Simulation summary

harmonic transition-state theory on rev-vdW-DF2 gives the reaction Ru(dmbd)* + O* → Ru* + CH3C(CH2)C(CH3)CH2O* on Ru(10-15) (dmbd: 2,3-dimethylbutadiene) (remark: this method missed its lab check on barriers; the saddle is only one stage's, and another may be higher; DFT didn't follow the whole path) a log10 of the forward rate constant in s⁻¹ (200 °C, per site at unit coverages) of -11.6, a log10 of the forward rate constant in s⁻¹ (300 °C, per site at unit coverages) of -7.2, a log10 of the forward rate constant in s⁻¹ (400 °C, per site at unit coverages) of -4.2 and a log10 of the backward rate constant in s⁻¹ (300 °C, per site at unit coverages) of 2.9.
r2SCAN predicts that ordered Ga-for-Al substitution (1 per 8 Al sites) in aluminum nitride [P63mc, hexagonal] (wurtzite phase, neutral Al7GaN8 cell with P3m1 symmetry, sheared on the (10-10) plane in the [-12-10] direction, all other stresses relaxed to zero) has a strain energy (at 1.4% shear strain) of 0.9 meV/atom, a strain energy (at 3.5% shear strain) of 5.3 meV/atom, a strain energy (at 7% shear strain) of 21.0 meV/atom, a strain energy (at 10.5% shear strain) of 46.2 meV/atom, a strain energy (at 14% shear strain) of 79.7 meV/atom and a strain energy (at 17.5% shear strain) of 119.8 meV/atom.
r²SCAN+rVV10 gives HCl/Si(100) at a coverage of 6.8 HCl per nm², starting from the clean p(2×2) buckled-dimer surface (1.18 nm² supercell) (remark: a rebuilt layer, which a real surface needn't reach) a number of broken back bonds in the cell of 4.
r²SCAN+rVV10 predicts that vacancy-compensated Y-doped Pca2₁ HfO2, Y on 6.25% of cation sites and vacancies on 1.56% of O sites ((001) epitaxial film, 0% biaxial strain, alloy modeled by one Hf30Y2O63 SQS) has a mean Bader charge of Y of 2.24 e, a mean Bader charge of Hf of 2.73 e and a mean Bader charge of O of -1.37 e.